{"formula": "LaLuAl₂O₆", "sg": "I-42m", "case": "-2% (001) biaxial strain", "xc": "r²SCAN", "calculated band gap [eV]": 4.22}
{"formula": "Mn₃Se₂", "sg": "P4mm", "xc": "r²SCAN", "remark": "doubtful", "volume [Å³ per atom]": 20.5}
{"formula": "strontium monoxide", "sg": "P6₃/mmc", "experiment": "SrO (Fm-3m): electronic permittivity = 3.31 (square of refractive index, labelled sodium D line), refractive index = 1.87 (average index)", "xc": "GGA-PBEsol", "lowest optical phonon at the zone centre (negative if imaginary) [cm⁻¹]": 117.3, "mean electronic relative permittivity": 4.001, "long-wavelength refractive index (mean over directions)": 2.000, "birefringence (extraordinary less ordinary index)": 0.055}
{"formula": "In4V2O7", "sg": "P-3m1", "xc": "r²SCAN", "net moment [μB per atom]": 0.00}
{"formula": "ordered Sn₀.₇₅Si₀.₂₅O₂", "sg": "R-3", "xc": "GGA-PBEsol", "energy of formation [eV per atom]": -1.81}
{"formula": "Ce₂YLuO₆", "sg": "Pm", "xc": "MACE-MPA-0 (machine-learned potential)", "lowest optical phonon at the zone centre (negative if imaginary) [cm⁻¹]": 64.69}
{"formula": "TiNb₃O₈", "sg": "Immm", "case": "-1% (001) biaxial strain", "xc": "r²SCAN", "longest distance from Ti to its first shell of neighbours [Å]": 1.967, "strain normal to the (001) plane [%]": 0.403}
{"formula": "Hf₂Ag", "sg": "I4/mmm", "case": "P = 1.5 GPa", "xc": "GGA-PBEsol", "remark": "doubtful", "lattice constant c [Å]": 11.73}
{"formula": "Mg₃CdCo₂Te₆", "sg": "Pm", "xc": "SevenNet-l3i5 (machine-learned potential)", "volume [Å³ per atom]": 30.6}
{"formula": "Ti3Se4Te2", "sg": "P-3m1", "xc": "LDA", "remark": "doubtful: it includes the strain energy of another functional's geometry", "energy of formation [eV per atom]": -0.99}
{"formula": "ordered ZnS₀.₅Se₀.₅", "sg": "P3m1", "case": "under biaxial strain of +3% in the (0001) plane, other dimensions fixed", "xc": "LDA", "energy relative to the unstrained cell [meV/atom]": 19.47, "mean in-plane stress, positive in tension [GPa]": 4.799}
{"formula": "Cu₂SiP₂Cl₂", "sg": "Fmm2", "xc": "GGA-PBE", "remark": "doubtful", "mean electron mass [electron masses]": 0.40}